Computed values

revPBE predicts that Cd3SSeTe (Cm) (remark: doubtful: it includes the strain energy of another functional's geometry) has a heat of formation of -0.56 eV/atom.
DFT-r2SCAN predicts that HfSnGeSiO$_{8}$ (Cmmm) (2 + 2 superlattice) has a heat of formation of -2.53 eV/atom.
SevenNet-0+D3(BJ) (machine-learned potential) gives WMoS4 (P-6m2) a heat of formation of -1.03 eV/atom.
MACE-MPA-0 (machine-learned potential) predicts that Sc2AlGaO6 (R3) has a heat of formation of -3.09 eV/atom.